{"compound": "SrSb2SnO6", "space_group": "#146", "system": "+1.5% uniaxial strain along [0001]", "method": "GGA-PBEsol", "strain energy E_s [meV/atom]": 0.233, "uniaxial stress (+ tensile, − compressive) [GPa]": 0.297}